First-principles data

* CaZnIn (Pnma), gallium on the indium site (Ga_In), on 1 of 8 sublattice sites: PET-MAD-S 1.6 (machine-learned potential) substitution energy -0.01 eV
* TaRhP (P31m), neutral missing phosphorus atom (v_P) (3-fold site), supercell size: 27 atoms: r²SCAN+SOC electronic DOS in a window of about ±0.4 eV centered on the Fermi energy 0.618 states/eV per atom
* KLa₂TaO₆ (R3), neutral tantalum-on-lanthanum antisite defect (Ta_La) (site 2 of 2), supercell size: 30 atoms: DFT-r2SCAN (remark: doubtful: the moment doesn't fit the electron count, so bands are partly filled on this k-mesh) net spin magnetisation per cell 1 Bohr magnetons, largest single-site spin moment (m_max) 0.380 Bohr magnetons
* V₅Ru₂Fe(100) (I4/mmm), film 4.1 angstroms in thickness: DFT-r2SCAN workfunction 4.52 eV